Computed values

4H-silicon carbide, Ca replacing Si (CaSi), most stable geometry for each charge state; DD-r2SCAN (remark: not checked against measurements); relaxation volume in charge state -2 with the Fermi level at the valence band maximum: 15.1 Å³; Ω_rel for q = -2 with E_F at the conduction-band minimum: 14.2 Å³; gradient of formation energy against tensile biaxial strain, (001) plane, charge -2, p-type limit (E_F at VBM): -394 meV/%; slope of defect formation energy vs. tensile strain, uniaxial stress along [100], charge -2, Fermi level at the valence band edge: -157 meV/%
monoclinic hafnia, Mg replacing Hf paired with interstitial Cu (Mg_Hf–Cu_i), most stable geometry for each charge state; DD-r2SCAN (remark: not checked against measurements); relaxation volume of the defect with charge 0: 4.8 Å³
diamond cubic silicon, substitutional Nb dopant (NbSi), most stable geometry for each charge state; DFT-HSE06; relaxation volume in charge state -1 with the Fermi level at the valence band maximum: 9.9 Å³; Ω_rel for q = -1 with E_F at the conduction-band minimum: 12.8 Å³; gradient of formation energy against tensile biaxial strain, (001) plane, charge -1, p-type limit (E_F at VBM): -76 meV/%; slope of defect formation energy vs. tensile strain, uniaxial stress along [110], charge -1, Fermi level at the valence band edge: -36 meV/%